First-principles data

Compound; System; Functional; Mean length of its W–W bonds with the surface prior to the kick [Å]; Mean length of its O–W bonds with the surface prior to the kick [Å]; W-O interatomic distance within the group, before the kick [Å]; pre-recoil total Bader charge of the fragment [e]; QTAIM charge of the kicked W atom prior to the kick [e]; avg. Bader charge (bonded W neighbors, pre-kick) [e]
W(110)(2×1)-O at half-monolayer coverage, threefold-hollow sites; recoil ejection of WO from the surface, kick along the outward normal to the group WO as a whole with ligands that it shared with its neighbours, which has 10 W-W and 2 O-W bonds to the surface and whose W lies 1.20 Å below the highest atom, 1.13 nm² cell at 0 K; r²SCAN; 2.89; 2.05; 2.05; -0.69; 0.35; 0.32